First-principles data

- a-InGaZnO<sub>4</sub> (cooling rate 270 K/ps), O atom (bonded to 2 In and 1 Ga; to 3 In and 1 Ga without the defect; 2.19 Å from the defect) at an O vacancy (charge 0; the missing O was bonded to 2 In and 1 Ga; nearest metals Ga at 1.1 Å, In at 2.0 Å, In at 3.0 Å, Zn at 3.2 Å and In at 3.6 Å): HSE06 on r²SCAN geometries (remark: such values missed their lab check; a learned potential made the glass; includes a lasting rearrangement of the glass) quadrupole coupling C_Q of ¹⁷O 4.96 MHz